HSE06 ΔSCF on r2SCAN+rVV10 geometries predicts that a C atom (bonded to 3 H and O; one of 5 alike) of intact adsorbed Ta(OMe)5 on (101) face of alpha-cristobalite SiO<sub>2</sub> carrying 4.9 hydroxyls per square nanometre as single silanols (coverage 0.61 per nm²) (remark: not checked against measurements) has a core-level C 1s binding-energy shift (relative to C bonded to 3 H and O in gaseous Ta(OMe)5) of -0.27 eV.